Calculated properties

Compound & Symmetry & Case & Functional & Result \\
\hline
TiRu$_3$ & #221 & - & PBEsol+SOC & formation energy from the elements -0.2 eV/atom \\
Sc$_2$S & #186 & at p = 2 GPa & MACE-MPA-0 (machine-learned potential) & volume 20 Å3/atom \\
NbOBrI2 & C2/m & -1% biaxial strain in the (010) plane & rev-vdW-DF2 & hole conductivity effective mass (directional harmonic mean) 1.195 m_0; elastic strain energy 0.867 meV per atom; average of the two in-plane principal stresses (tension taken as positive) -0.403 GPa \\
ordered Cd$_{0.5}$Hg$_{0.5}$S$_{0.5}$Se$_{0.5}$ & #46 & - & PET-OMAD-S (machine-learned potential) & volume 27 Å3/atom \\